Simulation summary

Calculations on the neutral point defect H_i in tetragonal VCo8 in I4/mmm (cell size N_atoms = 27) with r²SCAN (remark: doubtful) yield a max. displacement of host atoms of 0.077 Å.